{"formula": "Ga6PAs5", "sg": "P3m1", "xc": "PBE0", "calculated minimum direct band gap [eV]": 2.148}
{"formula": "FeNiSi4", "sg": "P4/mmm", "xc": "PET-OMat-S (machine-learned potential)", "volume [Å³ per atom]": 13.0}